Simulation summary

HSE06 hybrid DFT run on tetragonal Ag2BaGe2 in No. 139 finished: average DOS within approximately ±0.4 eV of the Fermi level = 0.314 states/eV per atom
DFT (PBEsol) run on tetragonal Co2Ti2Y in No. 139, Fe-for-Co substitution, 1-in-10 replacement finished: average DOS within approximately ±0.4 eV of the Fermi level = 0.871 states/eV per atom
DFT (PBEsol) run on Ca8Pt5Au in I-4, neutral Pt vacancy (site 1 of 2), 28-atom cell finished: average DOS within approximately ±0.4 eV of the Fermi level = 0.412 states/eV per atom
DFT (PBEsol) run on A15 PdV3, Zn-for-vanadium substitution, 8.33% Zn-doped finished: average DOS within approximately ±0.4 eV of the Fermi level = 1.096 states/eV per atom